{"compound": "Pb2SnTiO6", "space_group": "R3m", "method": "PBEsol+U", "reciprocal of the direction-averaged inverse hole effective mass [m0]": 0.708}